Calculated properties

- KBeSb [No. 194]: PET-OMat-S (machine-learned potential) elastic modulus C44 12.89 GPa, ν (Hill average) 0.211, longitudinal acoustic velocity (polycrystalline average) 4.335 km/s, transverse sound velocity vt of the polycrystalline aggregate 2.624 km/s, Debye temperature (elastic) 284.0 K